Re substituting for Mg in MgO2 (space group Pa-3) (1 in 8) was studied in r2SCAN meta-GGA, where its total spin magnetic moment of the cell equals 3 μB and its largest atomic spin magnetic moment equals 0.665 μB.
Within WC, Cd incorporated on the P sublattice (Cd_{P}) in Mg₂PN₃ (space group Cmc2₁, no. 36) (12.5% Cd) is found to have a total spin magnetic moment of the cell of 3 μB and a largest atomic spin magnetic moment of 0.722 μB.
Cr incorporated on the Mg sublattice (Cr_{Mg}) in layered hexagonal MgMoN₂ (1 in 8) was studied in HSE06 hybrid DFT, where its total spin magnetic moment of the cell equals 4 μB and its largest atomic spin magnetic moment equals 3.389 μB.
Within r2SCAN meta-GGA, Sb incorporated on the Se sublattice (Sb_{Se}) (3-fold site) in Cs₂BaCd₂Se₄ (space group C2/m, no. 12) (1 in 12) is found to have a total spin magnetic moment of the cell of 1 μB and a largest atomic spin magnetic moment of 0.379 μB.
A neutral Fe-on-Al antisite (Fe_{Al}) (site 2 of 2) in LaFeAl₂O₆ (space group R3, no. 146) (40-atom cell) was studied in optB88-vdW (remark: not the ground state), where its total spin magnetic moment of the cell equals 21 μB and its largest atomic spin magnetic moment equals 3.912 μB.
Within r2SCAN+rVV10, Re incorporated on the Hg sublattice (Re_{Hg}) in alpha-HgS (1 in 12) is found to have a total spin magnetic moment of the cell of 1 μB and a largest atomic spin magnetic moment of 0.728 μB.
O incorporated on the N sublattice (O_{N}) (site 7 of 7) in Ga₃AlB₃N₇ (space group R3m, no. 160) (3.57% O) was studied in r2SCAN meta-GGA (remark: doubtful), where its total spin magnetic moment of the cell equals 0.125 μB and its largest atomic spin magnetic moment equals 0.006 μB.
Hf incorporated on the Bi sublattice (Hf_{Bi}) in pyroxene-type BiGaO₃ (1 in 8) was studied in r2SCAN+rVV10, where its total spin magnetic moment of the cell equals 1 μB and its largest atomic spin magnetic moment equals 0.116 μB.
Within r2SCAN meta-GGA, vanadium incorporated on the Sn sublattice in LiNbO3-type ZnSnO₃ (space group R3c, no. 161) (1 in 8) is found to have a total spin magnetic moment of the cell of 0.999 μB and a largest atomic spin magnetic moment of 1.042 μB.
A neutral Pd vacancy (V_{Pd}) in ScPdNi₂ (space group P4/mmm, no. 123) (32-atom cell) was studied in DFT (PBEsol) (remark: doubtful), where its total spin magnetic moment of the cell equals 2.333 μB.
A neutral Ba vacancy (V_{Ba}) in BaO₆Br₂ (space group C2/c, no. 15) (36-atom cell) was studied in mTASK, where its total spin magnetic moment of the cell equals 2 μB and its largest atomic spin magnetic moment equals 0.155 μB.
Lu incorporated on the Ta sublattice (Lu_{Ta}) in Zn₃Ta₂O₈ (space group C2/c, no. 15) (1 in 4) was studied in DFT-LDA, where its total spin magnetic moment of the cell equals 1.997 μB and its largest atomic spin magnetic moment equals 0.321 μB.
A neutral H interstitial in TlCdSbBr6 (space group P312) (27-atom cell) was studied in DFT (PBEsol), where its total spin magnetic moment of the cell equals 1 μB and its largest atomic spin magnetic moment equals 0.428 μB.
Within DFT (PBEsol), a neutral O vacancy (Vac_{O}) (site 3 of 3) in ScVP₂O₈ (space group C2/m, no. 12) (36-atom cell) is found to have a total spin magnetic moment of the cell of 6 μB and a largest atomic spin magnetic moment of 1.581 μB.
In incorporated on the Nb sublattice (In_{Nb}) in wolframite-type ScNbO₄ (space group P2/c, no. 13) (1 in 4) was studied in r2SCAN+rVV10, where its total spin magnetic moment of the cell equals 2 μB and its largest atomic spin magnetic moment equals 0.714 μB.
Mg incorporated on the Pb sublattice (Mg_{Pb}) in plattnerite (PbO₂) (25% Mg) was studied in DFT (PBEsol), where its total spin magnetic moment of the cell equals 2 μB and its largest atomic spin magnetic moment equals 0.320 μB.